First-principles data

a-InGaZnO4 (cooling rate 270 K/ps), O atom (bonded to 1 In and 3 Zn; to 2 In and 2 Zn without the defect; 2.92 Å from the defect) at an O vacancy holding one H (charge -1; as H on metal; the missing O was bonded to 1 In, 1 Ga and 1 Zn; nearest metals Zn at 1.5 Å, Ga at 2.0 Å, In at 2.8 Å, In at 3.2 Å and Ga at 3.3 Å) by LAK on r²SCAN geometries (remark: such values missed their lab check; a learned potential made the glass; it may ionize in a larger cell; metals trap two of the electrons, and in HSE06 such forms are almost never as stable as charge +1) → ¹⁷O C_Q 2.88 MHz